{"compound": "GaP", "system": "(0001) film, about 13 Å thick, with B for the outermost Ga", "method": "revPBE", "density of states within about 0.2 eV of the Fermi level [states/eV per atom]": 0.443}
{"compound": "Cu₃PdAs₂", "space_group": "P4̄m2, No. 115", "system": "(001) slab, film 5.9 angstroms in thickness", "method": "LDA", "density of states within about 0.2 eV of the Fermi level [states/eV per atom]": 0.700}
{"compound": "HfTe₂", "space_group": "P3̄m1, No. 164", "system": "two-dimensional crystal, number of layers: 1", "method": "r2SCAN", "density of states within about 0.2 eV of the Fermi level [states/eV per atom]": 0.232}
{"compound": "ordered SnSi₁.₅Ge₁.₅C", "space_group": "R3m, No. 160", "system": "(112̄0) slab, film 5.6 angstroms in thickness", "method": "LDA", "density of states within about 0.2 eV of the Fermi level [states/eV per atom]": 0.372}